Task: estimate the HSE result for MgO (magnesium oxide) in No. 186.
Answer: calculated smallest direct gap 5.250 eV
In experiments on MgO (rock-salt, Fm-3m), the band gap is 7.8 eV (approximate).

Task: estimate the HSE result for Cd3 Mg2 S4 Te1 in No. 160.
Answer: calculated smallest direct gap 1.440 eV